Within r2SCAN, the (010) surface of Al$_{7}$BN$_{8}$ (Cm, no. 8) is found to have an E$_{surf}$ of 2.74 J m⁻². Within r2SCAN+rVV10, the (0001) surface of NbMgBr$_{6}$ (P$\bar{3}$1c, no. 163) is found to have an E$_{surf}$ of 0.11 J m⁻². Within r2SCAN, the (10-1) surface of Na2ZnNb(PO4)3 (Cc) is found to have an E$_{surf}$ of 0.67 J m⁻². The (110) surface of Ba$_{2}$F$_{5}$ (Ibam, no. 72) was studied in r2SCAN+rVV10, where its E$_{surf}$ equals 0.55 J m⁻². Within r2SCAN, the (02$\bar{2}$1) surface of boron subarsenide (B$_{6}$As) (R$\bar{3}$m, no. 166) (remark: may be polar) is found to have an E$_{surf}$ of 2.73 J m⁻². Within r2SCAN, the (100) surface of TlMn$_{8}$Sr$_{8}$Na$_{7}$H$_{48}$ (Imm2, no. 44) (remark: may be polar) is found to have an E$_{surf}$ of 0.37 J m⁻². Within r2SCAN, the (03$\bar{1}$) surface of RhFe$_{9}$Mn$_{3}$ (P1, no. 1) is found to have an E$_{surf}$ of 2.32 J m⁻². Within r2SCAN+rVV10, the (111) surface of Cu3AlSe4 (I-42m) is found to have an E$_{surf}$ of 0.67 J m⁻². Within r2SCAN+D4, the (021) surface of AgHgBr3 (Cmc21) is found to have an E$_{surf}$ of 0.19 J m⁻². The (10$\bar{1}$0) surface of InKBr$_{3}$ (P$\bar{3}$, no. 147) was studied in r2SCAN+rVV10, where its E$_{surf}$ equals 0.22 J m⁻². Within r2SCAN, the (100) surface of Fe4Co (I4/m) is found to have an E$_{surf}$ of 2.67 J m⁻². Within r2SCAN, the (201) surface of Li2Cd2O3 (C2/m) is found to have an E$_{surf}$ of 0.53 J m⁻².